## tetragonal Mg4YPt2 [P42/mnm]
DFT-HSE06 results
remark: doubtful: it includes the strain energy of another functional's geometry
formation enthalpy: -0.75 eV per atom

## Ga5Al3N4P4 [Pm], neutral P vacancy (site 3 of 4), 32-atom cell
DFT-r2SCAN results
average outward movement of the atoms coordinating the defect site: -0.154 Å
largest atomic shift in the host crystal: 0.272 Å

## trigonal NbW3Mo2C3 [P3m1], Mn_Nb, 1 in 4
DFT (LDA) results
DOS within ~0.4 eV of EF: 0.478 states/eV per atom

## monoclinic Cu2HfSe3 [P21/m]
r²SCAN+D3(BJ) results
formation enthalpy: -0.81 eV per atom

## monoclinic Ga2AlAsSe3 [Cm]
DFT-r2SCAN results
calculated bandgap: 0.78 eV

## cubic Ca3AlO [Pm-3m], Zn_Ca, 1 in 24
r²SCAN+SOC results
DOS within ~0.4 eV of EF: 0.485 states/eV per atom

## L12 Ni3Ge(311), 5.3 Å film
BEEF-vdW results
E_vac − EF: 4.78 eV

## CdHg3ZnTe5 [Cm]
DFT-PBEsol results
calculated HOMO-LUMO gap: 0.000 eV